formula	symmetry	theory	E_form [eV/atom]
Ba(OH)I	Pnma	r²SCAN+rVV10	-2.10